According to HSE06 on r2SCAN+rVV10 geometries, an O-site vacancy defect within a 180° ferroelectric domain wall lying in the (100) plane of tetragonal PbTiO<sub>3</sub> (a and b constrained to SrTiO<sub>3</sub> substrate values, total defect charge q = +2, defect at x, y, z = (0.5, 0.5, 0) in the non-polar parent phase cell, one per 65 Å² of wall area, no bowing or kinks during wall motion) (remark: not checked against measurements; may not be converged with the cell's length) has a DW migration barrier, defect-free, same wall area of 0.402 eV.
At the DD-PBE0 on HSE06 geometries level, a vacancy on the O sublattice (VO) in Si<sub>2</sub>N<sub>2</sub>O (No. 36) (+1 charge state, S = 1/2, symmetry close to Cs) (remark: this charge is never the stable one) shows a sum of N atomic spin populations of 0.33 electrons, a sum of O atomic spin populations of 0.03 electrons and a sum of Si atomic spin populations of 0.65 electrons.
At the CCSD(T) with measured sublimation enthalpies and rev-vdW-DF2's formation energy of the solid level, the reaction 8 Al(CH3CH(CH2)CH3)3(g) + Ta(CH3)3Cl2(g) → Al3Ta(s) + 3 Al(CH3CH(CH2)CH3)2(CH3)(g) + 2 Al(CH3CH(CH2)CH3)2Cl(g) + 14 CH3C(CH2)CH3(g) + 7 H2(g) shows an enthalpy change of the reaction at 298 K of 5.97 eV.
At the PBEsol level, Ti at the coincidence boundary between Mo (001) and TiN (001) (area per solute 0.79 nm², supercell with 8:9 surface cells, rotation angle 45°, in-plane strains in TiN of -0.7% and -0.7%) (remark: the same calculation in r2SCAN missed its lab check; an idealized interface, with no sites tried inside the TiN) shows a Rice-Wang strengthening energy per solute atom (positive = strengthening, negative = embrittling), solute remaining on the TiN surface of 3.66 eV.